Crystal & Case & Theory & Remark & Diffusion barrier of the Ge_RhV_Rh pair along [1̄01] [eV] & Diffusion barrier of the Ge_RhV_Rh pair along [12̄1] [eV] \\
\hline
Ge transport along the coincidence interface of Rh(111) with SiO₂(0001) (α-quartz, O-terminated) & 13:4 lattice match, 13.9° rotation, strains of -1.5% and -1.5% in SiO₂ & DFT (PBEsol) & the same calculation in r2SCAN missed its lab check; an idealized interface & 2.44 & 2.44 \\